Calculated properties

We ran r²SCAN with spin–orbit coupling on C12H16Cl4N2O6Pd [P-1] and found that its spin splitting of the valence band is 0.00 meV, its linear spin-splitting coefficient for holes is 0.00 eV Å, its conduction-band spin splitting Δc is 0.00 meV and its k-linear conduction-band spin-splitting coefficient is 0.00 eV Å.